Simulation summary

Within r²SCAN, a neutral As vacancy defect in Pt5TlAs [P4/mmm] (28 atoms/cell) is found to have a mean outward displacement of first-shell atoms from the defect site of -0.105 Å and a displacement d_max of the most displaced host atom of 0.109 Å. Within EAM (force field), W5MoAlNi [Pmm2] is found to have a bulk modulus K of 273 GPa. Within r²SCAN, a neutral Ti-on-Hf antisite defect (site 2 of 2) in Hf3TiC4 [Pmmm] (32 atoms/cell) is found to have a mean outward displacement of first-shell atoms from the defect site of -0.036 Å and a displacement d_max of the most displaced host atom of 0.040 Å. The (100) surface of LaAg2Si2 [I4/mmm] (8.5 Å film) was studied in r2SCAN+D3(BJ)+SOC, where its computed energy gap equals 0.00 eV. Within DFT-LDA, a Zn dopant on a Sn site in IrSn [P-3m1] (substituted fraction x = 1/18) is found to have an electronic DOS in a window of about ±0.4 eV centered on the Fermi energy of 0.487 states/eV per atom. A (010) slab of VNi2Ge (with a thickness of about 8 Å, orientation given in the ordered crystal's own axes) was studied in HSE, where its computed energy gap equals 0.00 eV. NdCo2As2 [I4/mmm] was studied in GGA-PBEsol, where its V/N equals 15.9 Å³ per atom. Within GGA-PBEsol, La2SbSe [R-3m] is found to have an elastic-constant Debye temperature T_D of 245.7 K. LaNiAuSn2 [Cmme] was studied in r2SCAN+SOC, where its electronic DOS in a window of about ±0.4 eV centered on the Fermi energy equals 0.399 states/eV per atom. Within GGA-PBEsol, a Hf dopant on a Gd site in pyrochlore Gd2Ti2O7 (substituted fraction x = 1/8) is found to have a substitution energy of 1.18 eV. Within GGA-PBEsol, a Cl dopant on a C site in La6In2CO [Fm-3m] (substituted fraction x = 1/4) is found to have an electronic DOS in a window of about ±0.4 eV centered on the Fermi energy of 0.610 states/eV per atom. Within HISS, the (010) Sc6ZnSe5 surface [C2/m] (5.7 Å thick layer) (remark: doubtful: it includes the strain energy of another functional's geometry) is found to have an E_surf of 0.94 J m-2. Within rVV10, the (110) HfTiSi4 surface [F222] (8.4 Å thick layer) is found to have a workfunction of 4.34 eV. KLi2SbSe4 [I-42m] was studied in HSE, where its computed minimum vertical band gap equals 2.378 eV. Within r2SCAN+D3(BJ), Ca4S3OCl4 [C2] (remark: doubtful) is found to have a CBM effective mass of 0.38 m0. the (001) Sc4FeTe surface [C2/c] (7.6 Å thick layer) was studied in HSE, where its electronic DOS in a window of about ±0.2 eV centered on the Fermi energy equals 0.579 states/eV per atom. the (11-20) KLi2As surface [R-3m] (11.0 Å thick layer) was studied in rev-vdW-DF2, where its ionization potential (IP) equals 3.88 eV. A Co dopant on a Sn site in hexagonal PtSn (substituted fraction x = 1/16) was studied in MS0 (remark: doubtful: it includes the strain energy of another functional's geometry), where its substitution energy equals 1.71 eV. Within r²SCAN, Cd2ZnSSe2 [P3m1] is found to have a V/N of 25.6 Å³ per atom. TaSn2S4Se2 [C2/m] was studied in MACE-MPA-0 (machine-learned potential) (remark: doubtful: it includes the strain energy of another functional's geometry), where its heat of formation equals -0.53 eV per atom. A Ga dopant on a Ge site (next to 3 Ir and 6 Mg) in MgIrGe [P-62m] (substituted fraction x = 1/9) was studied in HSE (remark: doubtful: it includes the strain energy of another functional's geometry), where its substitution energy equals 0.15 eV. The (100) surface of Pb2HfRuO6 [I4/m] (5.6 Å film) was studied in r²SCAN, where its avg. NN distance r_NN equals 2.014 Å, its height difference between the highest and lowest nuclei in the film equals 4.906 Å and its smallest interatomic separation equals 1.695 Å. Within r²SCAN, ZrCo4Ge6 [I-42m] is found to have a heat of formation of -0.20 eV per atom. A Sb dopant on a Se site (next to 1 Cd and 3 Hg) in Cd2HgSSe2 [P3m1] (substituted fraction x = 1/8) was studied in GGA-PBEsol (remark: doubtful: the moment doesn't fit the electron count, so bands are partly filled on this k-mesh), where its total spin moment per cell equals 0.667 μ_B and its highest spin magnetic moment among all atomic sites equals 0.143 μ_B.